Computed values

According to r²SCAN, Ge (Fd-3m) (under a constant hydrostatic pressure of 8 GPa, in tension along [100], other stresses relaxed, stress and strain counted from the hydrostatic state) (remark: past the first instability in r2SCAN) has a smallest germanium–germanium separation at maximum stress between atoms that were neighbours at zero strain of 2.5 Å and a maximum Ge-Ge distance at maximum stress among pairs that are neighbors at zero strain of 2.50 Å.